{"compound": "Ti3Zr3VBi2", "space_group": "P-62m", "system": "on the lattice of Hf3Zr3VBi2", "method": "SOGGA", "electronic density of states near the Fermi level (within about 0.2 eV) [states/eV per atom]": 1.002}
{"compound": "Mg3Pd3P4", "space_group": "P-43m", "system": "on the lattice of Mg3Cu3P4", "method": "DFT-PBEsol", "remark": "doubtful", "electronic density of states near the Fermi level (within about 0.2 eV) [states/eV per atom]": 0.413}
{"compound": "RuZr₄Si₄", "space_group": "C2/m", "system": "applied [010]–[001] shear of +1.2%", "method": "DFT-r2SCAN", "electronic density of states near the Fermi level (within about 0.2 eV) [states/eV per atom]": 0.430, "energy difference ΔE with respect to the unstrained lattice [meV/atom]": 1.145, "shearing stress [GPa]": 1.788}
{"compound": "Al₂Cu₃AgCo₂", "space_group": "R3m", "method": "DFT-r2SCAN", "electronic density of states near the Fermi level (within about 0.2 eV) [states/eV per atom]": 0.451, "spin polarization ratio near the Fermi energy [%]": -37.54, "maximum atom-resolved spin moment [μ_B]": 1.573}
{"compound": "L12 AuCu3", "space_group": "Pm-3m", "system": "+3.6% shear strain between [001] and [110]", "method": "optB86b-vdW", "electronic density of states near the Fermi level (within about 0.2 eV) [states/eV per atom]": 0.290, "average Fermi velocity [10⁵ m/s]": 8.686}
{"compound": "Ni₂HfSi₂", "space_group": "I4/mmm", "system": "ε_[100] = +0.75%, uniaxial", "method": "DFT-r2SCAN", "electronic density of states near the Fermi level (within about 0.2 eV) [states/eV per atom]": 0.479, "energy difference ΔE with respect to the unstrained lattice [meV/atom]": 0.375, "uniaxial stress σ (positive in tension) [GPa]": 1.383}
{"compound": "Pb₃Si₂C₃", "space_group": "Fmm2", "method": "vdW-DF2", "electronic density of states near the Fermi level (within about 0.2 eV) [states/eV per atom]": 0.707}
{"compound": "GaHgSe₂", "space_group": "I4/mcm", "method": "GAM", "electronic density of states near the Fermi level (within about 0.2 eV) [states/eV per atom]": 0.575}
{"compound": "PdZr₂Si₂", "space_group": "Immm", "system": "under 3 GPa", "method": "optB88-vdW", "electronic density of states near the Fermi level (within about 0.2 eV) [states/eV per atom]": 0.664}
{"compound": "V₂TeSe₆", "space_group": "P3̄1m", "system": "lattice fixed to that of Sn₂TeSe₆", "method": "DFT (LDA)", "electronic density of states near the Fermi level (within about 0.2 eV) [states/eV per atom]": 1.154, "spin polarization ratio near the Fermi energy [%]": 92.39, "maximum atom-resolved spin moment [μ_B]": 1.235}
{"compound": "trimanganese silicide", "space_group": "Pm3̄n", "system": "under 2 GPa", "experiment": "Mn3Si (D0_3, Fm-3m) at ambient pressure: ordered moment = 0.19 μB (for Mn, 4.2 K, B/D sites)", "method": "OFR2", "electronic density of states near the Fermi level (within about 0.2 eV) [states/eV per atom]": 1.269, "spin polarization ratio near the Fermi energy [%]": 44.36, "maximum atom-resolved spin moment [μ_B]": 0.762}
{"compound": "SnCd₃Se₂Te₂", "space_group": "P4mm", "method": "MS0", "electronic density of states near the Fermi level (within about 0.2 eV) [states/eV per atom]": 0.235}